DFT results

[r2SCAN+rVV10] OH-terminated amorphous SiO2 (4.1 OH/nm²), reaction O-H* + SiMe3(NMe2) → O-SiMe3* + HNMe2 (first ligand exchange), in-plane supercell area 1.45 nm² (remark: not checked against measurements; one patch of a glass that a learned potential made): ΔE_ads before reaction (negative if bound) = -1.01 eV, reaction energy with both reactants and products at infinite separation = -0.99 eV, ΔE_rxn from the separated reactants to the separated products, at the most favourable site found = -1.06 eV, E(adsorbed products) − E(separated reactants), before desorption = -1.50 eV, ΔE_des of the gaseous product = 0.51 eV
[rev-vdW-DF2//r2SCAN+rVV10] hydroxylated (-111) surface of monoclinic HfO2, bearing 2.3 terminal and 2.3 bridging OH groups per square nanometre, reaction O-H* + Hf(NMe2)4 → O-Hf(NMe2)3* + HNMe2 (first ligand exchange), in-plane supercell area 1.31 nm² (remark: not checked against measurements): ΔE_ads before reaction (negative if bound) = -2.40 eV, reaction energy with both reactants and products at infinite separation = -2.95 eV, E(adsorbed products) − E(separated reactants), before desorption = -2.71 eV
[HSE06-D3(BJ)//r2SCAN+rVV10] Cl-covered Si(001)-2×1 with rebonded SB steps, reaction GeH4(g) + Cl* → GeH3* + HCl(g) (exchange with a surface group; the two bonds swap partners) at a surface Si atom that is rebonded to a step, 4.73 nm² cell (remark: not checked against measurements): ΔE_ads before reaction (negative if bound) = -0.31 eV, reaction energy with both reactants and products at infinite separation = 0.33 eV, E(adsorbed products) − E(separated reactants), before desorption = 0.27 eV, ΔE_des of the gaseous product = 0.06 eV
[RPBE//r2SCAN+rVV10] otherwise hydrogen-covered germanium (001)-(2×1) surface, reaction PH3(g) → PH2* + H* (dissociative adsorption) at the two atoms of one dimer (bare Ge and bare Ge), in-plane supercell area 2.56 nm² (remark: not checked against measurements): ΔE_ads before reaction (negative if bound) = -0.41 eV, reaction energy ΔE, separated reactants → product = -1.01 eV
[HSE06-D3(BJ)//r2SCAN+rVV10] otherwise hydrogen-covered silicon (001)-(2×1) surface, reaction SiH2Cl2(g) → SiHCl2* + H* (dissociative adsorption) at the two atoms of one dimer (bare Ge and bare Ge), in-plane supercell area 2.36 nm² (remark: not checked against measurements): ΔE_ads before reaction (negative if bound) = -0.54 eV, reaction energy ΔE, separated reactants → product = -2.06 eV
[RPBE//r2SCAN+rVV10] amorphous Al2O3 with 7.2 F per nm², ligand transfer F* + AlCl(CH3)2 → Cl* + AlF(CH3)2, which hands Cl to a top Al atom (originally bonded to 2 O and 2 F), 1.11 nm² cell (remark: not checked against measurements; one patch of a glass that a learned potential made; the surface is metastable, as it has a lower form): adsorption energy of the reactant in the initial state, negative when bound = -0.91 eV, energy of the separated products relative to the separated reactants = 0.08 eV, energy of the adsorbed products relative to the separated reactants, before desorption = -0.21 eV, energy change on desorption of the gaseous product = 0.29 eV
[r2SCAN+rVV10] Co(0001) at zero adsorbate coverage, etch step HCl(g) → Cl (on 3 Co) + H (on 3 Co) (HCl breaking its H-Cl bond), 0.84 nm² slab cell (remark: not checked against measurements): adsorption energy of the reactant in the initial state, negative when bound = -0.25 eV, ΔE_rxn (separated reactants → product) = -2.27 eV
[r2SCAN+rVV10] Cl-terminated Si0.75Ge0.25(001)-(2×1), pseudomorphically strained to Si (−1.0%), reaction SiH4(g) + Cl* → H* + SiH3Cl(g) (exchange with a surface group; the two bonds swap partners) at a surface Si atom, in-plane supercell area 2.36 nm² (remark: not checked against measurements; one random arrangement of the alloy): ΔE_ads before reaction (negative if bound) = -0.13 eV, reaction energy with both reactants and products at infinite separation = -0.02 eV, E(adsorbed products) − E(separated reactants), before desorption = 0.04 eV
[HSE06-D3(BJ)//r2SCAN+rVV10] adsorbate-free anatase TiO2(101), etch step NF3(g) → F (on 1 Ti) + F (on 2 Ti) + NF (on 1 O), which frees NOF (NF3 breaking its N-F bond), 1.16 nm² slab cell (remark: not checked against measurements): adsorption energy of the reactant in the initial state, negative when bound = -0.35 eV, ΔE_rxn (separated reactants → product) = -3.64 eV
[ωB97M-V//r2SCAN+rVV10] unmodified (001) face of monoclinic-phase WO3, ligand transfer O* + Hhfac → O-H* + hfac*, which hands hfac to a top W atom (originally bonded to 5 O), 1.08 nm² slab cell (remark: not checked against measurements): adsorption energy of the reactant in the initial state, negative when bound = -1.04 eV
[HSE06-D3(BJ)//r2SCAN+rVV10] β-Si3N4(0001) bearing 6.0 NH2 groups and 6.0 NH groups per nm², reaction N-H* + SiMe2(NMe2)2 → N-SiMe(NMe2)2* + CH4 (first ligand exchange), in-plane supercell area 1.50 nm² (remark: not checked against measurements): ΔE_ads before reaction (negative if bound) = -0.65 eV, reaction energy with both reactants and products at infinite separation = -1.18 eV, E(adsorbed products) − E(separated reactants), before desorption = -1.38 eV, ΔE_des of the gaseous product = 0.21 eV